Calculated properties

| Compound | Case | Functional | Remark | Saddle-point energy relative to the isolated reactants [eV] | Transition-state energy relative to the adsorbed state [eV] | ΔETS = ETS(with inhibitor) − ETS(without inhibitor), best site on each surface [eV] |
|---|---|---|---|---|---|---|
| clean W(110) | reaction HfCp(NMe2)3 → C11H22HfN3* + H* (by C-H scission; HfCp(NMe2)3 = (cyclopentadienyl)tris(dimethylamido)hafnium) at a full inhibitor layer of isopropanol (bound by iPrOH → C3H7O* + ½ H2; 4.0 per nm²), less one molecule per cell,, A = 1.48 nm² per cell | rev-vdW-DF2//r2SCAN+rVV10 | not checked against measurements; an unconfirmed saddle | 0.51 | 1.13 | 3.18 |